Simulation summary

crystal; space group; case; theory; remark; result
Pb2ZrGeN4; Cm; -3% biaxial strain in the (100) plane; DFT (LDA); -; cell volume per atom 15 A^3/atom
Zr3Hf2O10; R-3m, No. 166; +1% biaxial strain parallel to (0001); RPBE; -; hole conductivity effective mass (directional harmonic mean) 0.718 m0
HfZr2Ta3N6; Pmm2; +1% biaxial strain in the (010) plane; DFT-PBE; -; "electronic density of states near the Fermi level (within about 0.4 eV) 0.365 states/eV per atom; strain energy per atom 4.371 meV atom⁻¹; average in-plane stress (tensile positive) 5.877 GPa"
AgRbCl2; P4/mmm, No. 123; -; DFT-PBEsol; -; CBM effective mass 0.32 m0
AuCu3-type Sn3Y; Pm-3m, No. 221; -3.6% axial strain along [111] at fixed cross-section; optB88-vdW; doubtful; electronic density of states near the Fermi level (within about 0.2 eV) 0.504 states/eV per atom
ZrAlCN; P4/mmm, No. 123; +0.75% biaxial strain parallel to (001); DFT-PBE; without LO-TO splitting; highest Γ-point phonon frequency 596 cm-1
NbHfEuKO6; F-43m, No. 216; -; PET-OMat-S (machine-learned potential); without LO-TO splitting; highest Γ-point phonon frequency 842 cm-1
Al2V8C3N3; P3m1, No. 156; -; PET-OMat-S (machine-learned potential); -; lowest q = 0 optical phonon frequency ν_opt (minus sign if imaginary) 67.21 cm-1
CsRb3Cl3I; Pm-3m, No. 221; ε_[110] = -1%, uniaxial; DFT-PBE; -; cell volume per atom 43 A^3/atom
HfS2; -; sheet, on the lattice of TiS2; DFT-r2SCAN; -; calculated energy band gap 0.7 eV
BaSrNb2O6; P4/mmm; -; DFT-PBE; -; lowest q = 0 optical phonon frequency ν_opt (minus sign if imaginary) 66.44 cm-1
Ge3N2P2; Pm, No. 6; +1% biaxial strain parallel to (001); DFT-PBE; doubtful; strain energy per atom 1.799 meV atom⁻¹